Calculated properties

When chain-C6 adsorbed on Rh(111) (chain-C6: a chain of bare carbon atoms) is calculated with rev-vdW-DF2, the sum of net atomic Bader charges over the adsorbate is -0.96 e, the ΔΦ_ads at an area of 1.01 nm² per adsorbate is -0.26 eV and the highest harmonic vibrational frequency of the adsorbate is 1841 1/cm.

We ran rev-vdW-DF2 on CH₃CH₂CH₂CH on Co(0001) and found that its sum of net atomic Bader charges over the adsorbate is -0.41 e, its ΔΦ_ads at an area of 0.85 nm² per adsorbate is -0.65 eV and its highest harmonic vibrational frequency of the adsorbate is 3006 1/cm.

We ran r2SCAN+rVV10 on SiMe3(NEt2) adsorbed on bare θ-TaN(0001), ending in Ta (molecular adsorbate, areal density 1.12 nm⁻²) (remark: the surface is metastable, as it has a lower form; at best metastable, as a reacted form is lower in r2SCAN+rVV10) and found that its adsorbate charge state from Bader charge analysis (net charge, electron gain negative) is -0.22 e and its work function shift upon adsorption is -1.99 eV.

We ran rev-vdW-DF2 on CCH2CH2CCCHCHC adsorbed on Ir(111) precovered with 5.8 O per nm² (1.03 nm² cell) (remark: the layer rearranges into a higher form than its reference, and a lower one may exist) and found that its sum of net atomic Bader charges over the adsorbate is -0.57 e, its adsorbate-induced work function change is -1.38 eV and its highest harmonic vibrational frequency of the adsorbate is 3096 1/cm.

We ran r2SCAN+rVV10 on SiCl4 adsorbed on bare anatase TiO2(101) (coverage 0.86 per nm², intact) (remark: at best metastable, as a reacted form is lower in r2SCAN+rVV10) and found that its adsorbate charge state from Bader charge analysis (net charge, electron gain negative) is 0.04 e and its vacuum level shift upon adsorption is -0.39 eV.

When adsorbed SiH₂I₂ on a bare β-Ga₂O₃ (010) surface (molecular adsorbate, areal density 0.73 nm⁻²) is calculated with r2SCAN+rVV10 (remark: partly dissociated, with a bond stretched by over 18%; the surface is metastable, as it has a lower form; at best metastable, as a reacted form is lower in r2SCAN+rVV10), the adsorbate charge state from Bader charge analysis (net charge, electron gain negative) is 0.54 e and the vacuum level shift upon adsorption is -0.12 eV.

We ran rev-vdW-DF2 on RuH(PF₃)₂ on Ru(0001) (remark: a bond is so stretched that an adsorbate may be little more than its pieces; a ligand is bound by another atom than usual; some starts fell apart, so it may be short-lived) and found that its sum of net atomic Bader charges over the adsorbate is -0.34 e, its ΔΦ_ads at an area of 1.02 nm² per adsorbate is 0.12 eV and its highest harmonic vibrational frequency of the adsorbate is 1084 1/cm.

When PH3 adsorbed on bare W(110) (coverage 0.88 per nm², intact) is calculated with r2SCAN+rVV10 (remark: at best metastable, as a reacted form is lower in r2SCAN+rVV10), the adsorbate charge state from Bader charge analysis (net charge, electron gain negative) is -0.02 e and the work function shift upon adsorption is -0.54 eV.

We ran r2SCAN+rVV10 on H2O adsorbed on bare MgO(100) (coverage 0.71 per nm², intact) and found that its adsorbate charge state from Bader charge analysis (net charge, electron gain negative) is -0.07 e and its vacuum level shift upon adsorption is 0.06 eV.

When Pt(MeCp)Me3 adsorbed on a free sheet of graphene (molecular adsorbate, areal density 0.77 nm⁻²) is calculated with r2SCAN+rVV10, the adsorbate charge state from Bader charge analysis (net charge, electron gain negative) is 0.00 e and the work function shift upon adsorption is -0.04 eV.

When CHNH on Ni(111) is calculated with rev-vdW-DF2, the sum of net atomic Bader charges over the adsorbate is -0.44 e, the ΔΦ_ads at an area of 0.85 nm² per adsorbate is -0.77 eV and the highest harmonic vibrational frequency of the adsorbate is 3342 1/cm.

When Ta(NtBu)(NEt2)3 adsorbed on Si(100)-(2×1), with one H on each dimer atom (molecular adsorbate, areal density 0.42 nm⁻²) is calculated with r2SCAN+rVV10, the adsorbate charge state from Bader charge analysis (net charge, electron gain negative) is -0.02 e and the vacuum level shift upon adsorption is -0.16 eV.